Computed values

[transition-state theory on optB88-vdW//r2SCAN+rVV10] methylated amorphous SiO₂ with 2.8 Si-CH₃/nm² and 1.4 OH/nm² (model of SiOCH), bis(acetylacetonato)dicarbonylruthenium adsorbed, 1.45 nm² surface unit cell (remark: not checked against measurements; one patch of a glass that a learned potential made; the slab may have a lower form): activation energy of non-dissociative desorption at 250 °C (Arrhenius) = 1.25 eV, log10 of the rate constant for non-dissociative desorption in s⁻¹ at 150 °C = 4.8, log10 of the rate constant for non-dissociative desorption in s⁻¹ at 250 °C = 7.7, log10 of the rate constant for non-dissociative desorption in s⁻¹ at 350 °C = 9.6, log10 of the rate constant for non-dissociative desorption in s⁻¹ at 450 °C = 11.0
[transition-state theory on optB88-vdW//r2SCAN+rVV10] bare Mo(110), Mo(C6H6)2 adsorbed on a full inhibitor layer of bis(dimethylamino)dimethylsilane (bound by SiMe2(NMe2)2 → SiC6H17N2* + ½ H2; 2.0 per nm²), 1.54 nm² cell (remark: not checked against measurements; a structure isn't fully relaxed; with estimated vibrations): activation energy of non-dissociative desorption at 250 °C (Arrhenius) = 0.70 eV, log10 of the rate constant for non-dissociative desorption in s⁻¹ at 150 °C = 8.1, log10 of the rate constant for non-dissociative desorption in s⁻¹ at 250 °C = 9.7, log10 of the rate constant for non-dissociative desorption in s⁻¹ at 350 °C = 10.8
[transition-state theory on ωB97M-V//r2SCAN+rVV10] amorphous Si₃N₄ with surface densities of 4.3 NH₂ and 4.3 NH per nm², (ethylcyclopentadienyl)(pyrrolyl)ruthenium adsorbed on a full inhibitor layer of acetylacetone (enol) (bound by Hacac + NH2* → C5H7O2* + NH3; 3.4 per nm²), 1.16 nm² surface unit cell (remark: not checked against measurements; one patch of a glass that a learned potential made; the slab has a lower form; with estimated vibrations): activation energy of non-dissociative desorption at 250 °C (Arrhenius) = 0.72 eV, log10 of the rate constant for non-dissociative desorption in s⁻¹ at 150 °C = 9.4, log10 of the rate constant for non-dissociative desorption in s⁻¹ at 250 °C = 11.0, log10 of the rate constant for non-dissociative desorption in s⁻¹ at 350 °C = 12.1
[transition-state theory on rev-vdW-DF2//r2SCAN+rVV10] clean (110) facet of W, ZrCl4 adsorbed on a full inhibitor layer of aniline (bound by aniline → C6H6N* + ½ H2; 2.0 per nm²), 1.48 nm² surface unit cell (remark: not checked against measurements; the reference layer relaxed to a lower form; with estimated vibrations): activation energy of non-dissociative desorption at 250 °C (Arrhenius) = 1.95 eV, log10 of the rate constant for non-dissociative desorption in s⁻¹ at 150 °C = -5.6, log10 of the rate constant for non-dissociative desorption in s⁻¹ at 250 °C = -1.1, log10 of the rate constant for non-dissociative desorption in s⁻¹ at 350 °C = 1.9
[transition-state theory on r2SCAN+rVV10] bare (100) face of TiN, pyridine adsorbed, 1.16 nm² surface unit cell (remark: not checked against measurements): activation energy of non-dissociative desorption at 250 °C (Arrhenius) = 1.30 eV, log10(ν_des / s⁻¹) for desorption of the intact molecule at 250 °C = 18.2, log10 of the rate constant for non-dissociative desorption in s⁻¹ at 150 °C = 2.6, log10 of the rate constant for non-dissociative desorption in s⁻¹ at 250 °C = 5.6, log10 of the rate constant for non-dissociative desorption in s⁻¹ at 350 °C = 7.6, log10 of the rate constant for non-dissociative desorption in s⁻¹ at 450 °C = 9.0
[transition-state theory on optB88-vdW//r2SCAN+rVV10] amorphous Al₂O₃ with 7.2 OH/nm², SiH2Cl2 adsorbed, 1.11 nm² surface unit cell (remark: not checked against measurements; includes a surface proton's move; one patch of a glass that a learned potential made; the slab has a lower form): activation energy of non-dissociative desorption at 250 °C (Arrhenius) = 0.93 eV, log10 of the rate constant for non-dissociative desorption in s⁻¹ at 150 °C = 6.4, log10 of the rate constant for non-dissociative desorption in s⁻¹ at 250 °C = 8.5, log10 of the rate constant for non-dissociative desorption in s⁻¹ at 350 °C = 9.9, log10 of the rate constant for non-dissociative desorption in s⁻¹ at 450 °C = 11.0
[transition-state theory on optB88-vdW//r2SCAN+rVV10] clean (0001) facet of Ru, (cyclopentadienyl)tris(dimethylamido)hafnium adsorbed on a full inhibitor layer of CF3COOH (bound by CF3COOH → C2O2F3* + ½ H2; 6.3 per nm²), less one molecule per cell,, 1.57 nm² surface unit cell (remark: not checked against measurements; the adsorbed precursor is ionized, so this holds only at about one per cell; with estimated vibrations): activation energy of non-dissociative desorption at 250 °C (Arrhenius) = 1.03 eV, log10 of the rate constant for non-dissociative desorption in s⁻¹ at 150 °C = 6.8, log10 of the rate constant for non-dissociative desorption in s⁻¹ at 250 °C = 9.1, log10 of the rate constant for non-dissociative desorption in s⁻¹ at 350 °C = 10.7
[transition-state theory on rev-vdW-DF2//r2SCAN+rVV10] amorphous HfO2 with 6.7 OH per nm², H2O adsorbed on a full inhibitor layer of hexamethyldisilazane (bound by SiMe3(NHSiMe3) + H* → SiC3H9* + SiC3H11N; 2.5 per nm²), 1.19 nm² cell (remark: r2SCAN+rVV10 missed its lab check on layers' densities and losses; one patch of a glass that a learned potential made): activation energy of non-dissociative desorption at 250 °C (Arrhenius) = 0.75 eV, log10 of the rate constant for non-dissociative desorption in s⁻¹ at 150 °C = 7.6, log10 of the rate constant for non-dissociative desorption in s⁻¹ at 250 °C = 9.3, log10 of the rate constant for non-dissociative desorption in s⁻¹ at 350 °C = 10.5, log10 of the rate constant for non-dissociative desorption in s⁻¹ at 450 °C = 11.3
[transition-state theory on r2SCAN+rVV10] clean (111) facet of Cu, dichlorobis(cyclopentadienyl)hafnium adsorbed on a full inhibitor layer of acetic acid (bound by AcOH → C2H3O2* + ½ H2; 6.7 per nm²), less one molecule per cell,, 1.48 nm² surface unit cell (remark: not checked against measurements; the inhibitors move aside, over an unknown barrier; with estimated vibrations): activation energy of non-dissociative desorption at 250 °C (Arrhenius) = 0.57 eV, log10(ν_des / s⁻¹) for desorption of the intact molecule at 250 °C = 17.6, log10 of the rate constant for non-dissociative desorption in s⁻¹ at 150 °C = 10.8, log10 of the rate constant for non-dissociative desorption in s⁻¹ at 250 °C = 12.2, log10 of the rate constant for non-dissociative desorption in s⁻¹ at 350 °C = 13.0